DFT results

Q: What does HSE06 give for C4Co4PbSr in I422, No. 97?
A: The cell volume per atom is 15.7 A^3/atom.

Task: estimate the PET-OMAD-S (machine-learned potential) result for BaAl2ZrO6 in P4/mmm (at 5 GPa).
Answer: cell volume per atom 10.2 A^3/atom